DFT results

Calculations on Sc on Zr's site next to Sc on Zr's site in monoclinic ZrO2 (space group P21/c) (charge 0) with r2SCAN (remark: such values missed their lab check) yield an initial-state O 1s binding-energy shift from the perfect crystal (one atom 0.6 Å from the defect's centre) of 2.07 eV, an initial-state O 1s binding-energy shift from the perfect crystal (one atom 1.8 Å from the defect's centre) of 2.54 eV, an initial-state O 1s binding-energy shift from the perfect crystal (one atom 2.4 Å from the defect's centre) of -0.17 eV, an initial-state O 1s binding-energy shift from the perfect crystal (one atom 2.5 Å from the defect's centre) of -0.21 eV, an initial-state O 1s binding-energy shift from the perfect crystal (one atom 2.8 Å from the defect's centre) of 0.10 eV and an initial-state O 1s binding-energy shift from the perfect crystal (one atom 2.9 Å from the defect's centre) of -0.01 eV.
With r2SCAN, we obtain for a complex of Hf-site Zr and Hf-site Sr in monoclinic HfO2 (space group P21/c, No. 14) (defect charge of -2) (remark: such values missed their lab check) an initial-state O 1s binding-energy shift from the perfect crystal (one atom 0.8 Å from the defect's centre) of -0.97 eV, an initial-state O 1s binding-energy shift from the perfect crystal (one atom 2.5 Å from the defect's centre, the 3rd highest in value of 3 sorts there) of -0.95 eV, an initial-state O 1s binding-energy shift from the perfect crystal (one atom 2.5 Å from the defect's centre, the 2nd highest in value of 3 sorts there) of -0.86 eV, an initial-state O 1s binding-energy shift from the perfect crystal (one atom 2.5 Å from the defect's centre, the highest in value of 3 sorts there) of -0.37 eV, an initial-state O 1s binding-energy shift from the perfect crystal (one atom 2.9 Å from the defect's centre) of -0.30 eV and an initial-state O 1s binding-energy shift from the perfect crystal (one atom 3.0 Å from the defect's centre) of -0.38 eV.